Computed values

tricarbonyl(2,3-dimethylbutadiene)ruthenium adsorbed on TiN(111), with a full layer of NH in the places of the next N (molecular adsorbate, areal density 1.08 nm⁻²) was studied in r2SCAN+rVV10 (remark: an idealized termination), where its deformation energy of the surface equals 0.03 eV, its adsorbate deformation energy equals 0.01 eV, its E$_{int}$ between the deformed adsorbate and surface equals -0.67 eV and its change in nonlocal dispersion energy on adsorption equals -0.52 eV.

Within r2SCAN+rVV10, trifluoroacetylacetone (enol) adsorbed on Si(100)-(2×1), with one OH and one H on each dimer, and every OH on the same side of the row (molecular adsorbate, areal density 0.85 nm⁻²) (remark: at best metastable, as a reacted form is lower in r2SCAN+rVV10) is found to have a deformation energy of the surface of 0.06 eV, an adsorbate deformation energy of 0.03 eV, an E$_{int}$ between the deformed adsorbate and surface of -0.76 eV and a change in nonlocal dispersion energy on adsorption of -0.30 eV.